Calculated properties

crystal	symmetry	functional	remark	energy of formation [eV/atom]	expt.
6H-SiC	P6₃mc	r2SCAN	doubtful: it includes the strain energy of another functional's geometry	-0.4	formation enthalpy = -65.2 kJ/mol, or -0.338 eV/atom (6H, 298 K)
In₃PAsSb	Imm2	r2SCAN+rVV10	-	-0.3	-
ordered Ta₀.₅Nb₀.₅P	P3m1	PBEsol	doubtful: it includes the strain energy of another functional's geometry	-0.1	-
Ca₃Au₈	Im3̄m	PBEsol	-	-0.5	-
WSiC₂	P3m1	PBE	-	0.2	-
Nb₃AlC₂	P6₃/mmc	PBEsol	-	-0.7	-
SrAl₂B₂O₇	R32	SCAN	doubtful: it includes the strain energy of another functional's geometry	-3.1	-
ordered Mg₀.₄Zn₀.₆O	R3m	MACE-MPA-0 (machine-learned potential)	-	-2.0	-